Computed values

- O on S's site beside O on S's site in the same plane in free-standing monolayer 2H-MoS2: rev-vdW-DF2 (remark: a lower bound, as the guest's own compounds aren't counted; not checked against measurements) ΔEf, neutral charge state, Mo-rich, O supplied by O2 gas -5.38 eV, ΔEf, neutral charge state, S-rich, O supplied by O2 gas -2.71 eV